- cubic BaF2 (Fm-3m), partner: Ag(111), face: (1 1 1): r²SCAN r2SCAN work of adhesion to Ag(111) 0.17 J/m^2, adhesion-to-cohesion ratio for contact with silver (111) at the r²SCAN level 0.10, specific interfacial energy in contact with silver (111) using the r2SCAN functional 1.08 J/m^2